Calculated properties

rev-vdW-DF2 predicts that the band of the antisymmetric Si-O stretch of O bonded to two Si (one mode per cell) at the reacting site after the step O-H* + SiMe3(NEt2) → O-SiMe2(NEt2)* + CH4 on alpha-cristobalite SiO₂ (101) surface carrying 4.9 × 10¹⁴ single silanols/cm² (computational cell 1.6 nm² in area) (remark: such values missed their lab check in r2SCAN+rVV10; the product may have lower forms) has a harmonic wavenumber of 1071 cm-1. GGA-PBEsol gives the band of the Hf-O stretch of O bonded to Hf and Mo (mixed with the antisymmetric Hf-O stretch of O bonded to three Hf and Mo; Mo-O stretch of O bonded to three Hf and Mo; one mode per cell) at the reacting site before the step O-H* + O-MoO2Cl* → (O)2MoO2* + HCl (earlier: MoO2Cl2 binds at O-H and loses Cl as HCl) on hydroxylated (-111) surface of monoclinic HfO₂ with 2.3 terminal OH/nm² and 2.3 bridging OH/nm² (computational cell 1.3 nm² in area) (remark: such values missed their lab check in r2SCAN+rVV10; other bonds also changed, which the equation doesn't show) a harmonic wavenumber of 493 cm-1. rev-vdW-DF2 predicts that the band of the antisymmetric Mo-C stretch of C bonded to Mo and O (3 modes per cell) at the reacting site after the step Mo(CO)6 → Mo(CO)5* + CO on NH₂/NH-terminated β-Si₃N₄(0001) (6.0 NH₂ nm⁻², 6.0 NH nm⁻²) (computational cell 1.5 nm² in area) (remark: such values missed their lab check in r2SCAN+rVV10; the product may have lower forms; less sure, as it couples to atoms that were held) has a harmonic wavenumber (intensity-weighted mean) of 390 cm-1. r2SCAN meta-GGA gives Ga-site B neighboring a Be interstitial defect in wurtzite GaN (charge +2, Cs symmetry, local vibrational mode: the 2nd highest of 13, mainly a stretch of N-Be) a harmonic wavenumber of 849 cm-1, a harmonic wavenumber (¹⁰B in place of ¹¹B at the defect's B) of 852 cm-1 and a harmonic wavenumber (¹⁵N in place of ¹⁴N at an N 1.64 Å from the defect's Be) of 838 cm-1. rev-vdW-DF2 gives the band of the C-C stretch of CH bonded to two C and Ru (mixed with the C-C stretch of CH2 bonded to two C; bend of CH bonded to two C and Ru; the higher in wavenumber of 2 such; 2 modes per cell) at the reacting site after the step Ru(EtCp)2 → C14H17Ru* + H* (Ru(EtCp)2 dissociates at a C-H bond of an ethyl's CH3) on bare Ir(111) (1.0 nm² cell) (remark: such values missed their lab check in r2SCAN+rVV10; the product may have lower forms) a harmonic wavenumber (intensity-weighted mean) of 1457 cm-1. rev-vdW-DF2 predicts that the band of the O-H stretch of OH bonded to Hf and In (one mode per cell) at the reacting site after the step O-HfCl3* + H2O → O-HfCl2(OH)* + HCl (earlier: HfCl4 binds at O-H and loses Cl as HCl) on amorphous InGaZnO₄ surface carrying 6.9 × 10¹⁴ OH/cm² (computational cell 1.2 nm² in area) (remark: such values missed their lab check in r2SCAN+rVV10; one small patch, and a learned potential made the glass; other bonds also changed, which the equation doesn't show; the product may have lower forms) has a harmonic wavenumber of 3631 cm-1. GGA-PBEsol gives the band of the umbrella of CH3 bonded to N (mixed with the antisymmetric deformation of CH3 bonded to Si; 2 modes per cell) at the reacting site after the step SiMe3(NMe2) → SiMe3* + NMe2* on bare InAs(110) (1.6 nm² cell) (remark: the product may have lower forms) a harmonic wavenumber (intensity-weighted mean) of 1366 cm-1. GGA-PBEsol predicts that the band of the antisymmetric C-H stretch of CH3 bonded to Pt (4 modes per cell) at the reacting site after the step Pt(MeCp)Me3 → Pt(MeCp)Me2* + Me* on p(2×2)-O on Ru(0001) at a quarter monolayer in hcp hollows (computational cell 1.0 nm² in area) (remark: such values missed their lab check in r2SCAN+rVV10; the product may have lower forms) has a harmonic wavenumber (intensity-weighted mean) of 3013 cm-1. PBEsol at r2SCAN's lattice gives As-site C neighboring As-site S in zincblende GaAs (charge 0, Cs symmetry, local vibrational mode: the highest of 3, mainly a stretch of Ga-C) a harmonic wavenumber (64-site cell, one k-point) of 565 cm-1. GGA-PBEsol gives the band of the B-F stretch of F bonded to B and Mo (one mode per cell) at the reacting site before the step F* + BF2* → BF3 (earlier: BF3 dissociates at its bond to F) on clean Mo(110) surface (computational cell 1.1 nm² in area) (remark: such values missed their lab check in r2SCAN+rVV10) a harmonic wavenumber of 948 cm-1. r2SCAN+rVV10 gives the band of the rock of CH3 bonded to Si (mixed with the bend of OH bonded to two Al; the highest in wavenumber of 3 such; 2 modes per cell) at the reacting site before the step O-SiMe3* + Al2Me6 → O-Al2Me5* + SiMe4 (earlier: SiMe3(NMe2) binds at O-H and loses NMe2 as HNMe2) on hydroxylated α-Al₂O₃(0001) with a bridging OH density of 15.3 nm⁻² (computational cell 1.4 nm² in area) (remark: such values missed their lab check in r2SCAN+rVV10) a harmonic wavenumber (intensity-weighted mean) of 842 cm-1 and a harmonic wavenumber with D in place of H of 718 cm-1. PBEsol at r2SCAN's lattice gives O-site N neighboring O-site N in monoclinic ZrO₂ (P2₁/c, #14) (charge +2, at a 3-fold site of O, C1 symmetry, local vibrational mode: the only one, mainly a stretch of N-N) (remark: its lab check passed, but had no case like this; the ground state's spin is unsure) a harmonic wavenumber of 1463 cm-1. GGA-PBEsol gives the band of the free N-H stretch of hydrogen-bonded NH2 bonded to Al (one mode per cell) at the reacting site before the step N-H* + N-Hf(NH2)3* → (N)2Hf(NH2)2* + NH3 (earlier: HfCl4 binds at N-H and loses Cl as HCl, then NH3 replaces the grafted group's Cl with NH2, releasing HCl (three times)) on AlN(10-10) with 1 ML NH₂ atop surface Al and 1 ML H atop surface N (one per site) (computational cell 0.9 nm² in area) (remark: another conformer than in r2SCAN+rVV10) a harmonic wavenumber of 3491 cm-1. GGA-PBEsol predicts that the band of the Rh-C stretch of CH3 bonded to Al and Rh (one mode per cell) at the reacting site after the step AlMe3 → AlMe2* + Me* on bare Rh(111) (1.0 nm² cell) (remark: such values missed their lab check in r2SCAN+rVV10; the product may have lower forms) has a harmonic wavenumber of 436 cm-1. r2SCAN meta-GGA predicts that In-site Be neighboring a P-on-In antisite defect in zincblende InP (F-43m, #216) (charge 0, Cs symmetry, local vibrational mode: the 2nd highest of 13 found about its light atoms) (remark: further local modes may be missing) has a harmonic wavenumber of 453 cm-1 and a harmonic wavenumber (64-site cell, one k-point) of 454 cm-1. r2SCAN meta-GGA predicts that a substitutional Si impurity neighboring a substitutional Si impurity in Ge-I (at the measured lattice, charge 0, D3d symmetry, local vibrational mode: the 2nd highest of 3, shared by the defect's Si and Si, 2-fold degenerate) has a harmonic wavenumber of 390 cm-1, a harmonic wavenumber (64-site cell, one k-point) of 382 cm-1 and a harmonic wavenumber (³⁰Si in place of ²⁸Si at both of the defect's Si) of 380 cm-1. GGA-PBEsol predicts that the band of the rock of CH3 bonded to C (mixed with the skeletal bend at C bonded to two C and O; 8 modes per cell) at the reacting site after the step Si-H* + Ir(acac)3 → Si-Ir(acac)2* + Hacac on H–Si(100)(2×1) with one Si–H bond per dimer atom (computational cell 1.2 nm² in area) (remark: the product may have lower forms) has a harmonic wavenumber (intensity-weighted mean) of 984 cm-1. r2SCAN meta-GGA predicts that Y-site Hf neighboring Y-site Si in bixbyite Y₂O₃ (charge -1, C1 symmetry, local vibrational mode: the highest of 2 found about its light atoms, mainly a stretch of O-Si) (remark: its lab check passed, but had no case like this) has a harmonic wavenumber of 754 cm-1, a harmonic wavenumber (³⁰Si in place of ²⁸Si at the defect's Si) of 748 cm-1 and a harmonic wavenumber (¹⁸O in place of ¹⁶O at an O 1.71 Å from the defect's Si) of 729 cm-1. RPBE at r2SCAN's lattice gives Si on Sb's site next to interstitial H in zinc-blende GaSb (F-43m) (charge 0, C3v symmetry, local vibrational mode: the 3rd highest of 4, 2-fold degenerate) a harmonic wavenumber (64-site cell, one k-point) of 357 cm-1. PBEsol at r2SCAN's lattice gives Si-site P neighboring a Si-site vacancy in 4H-SiC (4H polytype, charge -1, Cs symmetry, local vibrational mode: the highest of 2, mainly a stretch of C-P) a harmonic wavenumber of 1011 cm-1. rev-vdW-DF2 gives the band of the symmetric As-H stretch of AsH2 bonded to Si (one mode per cell) at the reacting site after the step AsH3(g) → AsH2* + H* (at the two atoms of one dimer (bare Si and bare Si)) on clean Si₀.₂₅Ge₀.₇₅(001)-(2×1) surface (computational cell 2.5 nm² in area) (remark: the product may have lower forms) a harmonic wavenumber of 2037 cm-1.